DFT results

With r2SCAN meta-GGA, we obtain for AgSbTe(201) (space group #62) a γ_surf of 0.27 J/m2. With r2SCAN meta-GGA, we obtain for the (011) surface of Ta3Ru4Cu (space group Pmmm) a γ_surf of 2.74 J/m2. Calculations on ZnCo2Si(331) (space group #225) with r2SCAN meta-GGA yield a γ_surf of 2.04 J/m2. Calculations on the (110) surface of Rh2CdGa (space group P4/mmm) with r2SCAN meta-GGA yield a γ_surf of 1.62 J/m2. Calculations on SnNiSc(11-22) (space group #190) (nonmagnetic calculation) with r2SCAN meta-GGA yield a γ_surf of 1.23 J/m2. Calculations on the (210) surface of Rb16Hg7PdF32 (space group P4/mmm) with r2SCAN meta-GGA yield a γ_surf of 0.28 J/m2. Calculations on the (211) surface of Th2C (space group Fd-3m) with r2SCAN meta-GGA yield a γ_surf of 1.14 J/m2. With r²SCAN+rVV10, we obtain for CuAg2SbSe4(112) (space group #121) a γ_surf of 0.41 J/m2. With r2SCAN meta-GGA, we obtain for PdK2O2(001) (space group #71) a γ_surf of 0.46 J/m2. Calculations on Hf7LuSr8N16(100) (space group #12) with r2SCAN meta-GGA yield a γ_surf of 0.81 J/m2. Calculations on Zr2Pa(131) (space group #63) with r²SCAN+rVV10 yield a γ_surf of 1.93 J/m2. Calculations on Zr6N(10-10) (space group #164) with r2SCAN meta-GGA yield a γ_surf of 1.90 J/m2.